Calculated properties

According to PBE+rVV10L, a nanosheet of TiSnS4 (space group C2/m) (thickness 1 layer) (remark: doubtful: the gap is so narrow that the bands may be crossed or inverted) has a calculated energy gap of 0.0 eV.
According to PBE, HfPdSi (010) (space group Pnma) (3.9 Å thick) has a specific surface energy of 1.9 J m⁻².
At the PBE level, the neutral oxygen vacancy (5-fold site) in Ba2HgZnO4 (space group P4/mmm) (biaxially strained by +2% in the (001) plane (ordered-cell indices), supercell of 32 atoms) (remark: doubtful) shows a calculated widest gap in the density of states around EF of 0.285 eV.
At the PBEsol level, a neutral Ti vacancy in HfTiO4 (space group Pmc21) (24-atom cell) shows a total magnetization of the cell of 2 μB and a maximum spin magnetic moment on a single atom of 0.697 μB.
At the PBE level, the (110) surface of NbN (space group I41md) (9.3 Å film) shows an electron affinity χ of 2.7 eV.
At the HSE06@PBE level, ordered Sn0.5Ge0.5O2 (010) (space group Cmmm) (9.8 Å thick) shows a calculated energy gap of 2.4 eV.
According to r2SCAN+D3(BJ), rock-salt CsCl (remark: doubtful: it includes the strain energy of another functional's geometry) has a ΔHf of -2.3 eV/atom. As measured, CsCl (Pm-3m) has a formation enthalpy of -103.5 kcal/mol (298.15 K).
According to r2SCAN+rVV10, a copper-for-iron substitution in LiFeP (space group P4/nmm) (1-in-8 replacement) has a density of states within about 0.4 eV of the Fermi energy of 0.351 states/eV per atom.